DFT results

Crystal & System & Method & Remark & Principal ¹⁷⁷Hf hyperfine value (smallest in size) [MHz] & Principal ¹⁷⁷Hf hyperfine value (middle in size) [MHz] & Principal ¹⁷⁷Hf hyperfine value (largest in size) [MHz] \\
\hline
ferroelectric orthorhombic hafnium dioxide & Ta$_{\mathrm{Hf}}$–H$_{\mathrm{i}}$, charge -3, spin 1/2, about C1 symmetry, nucleus: Hf with 7 O at 2.04 to 2.27 Å, 3.47 Å from the atom with the most spin & hybrid DFT (HSE06) & hardly checked against measurements for such a metal; the electron may be partly the host's own; the isotropic part lacks core polarization & 15.2 & 15.4 & 16.0 \\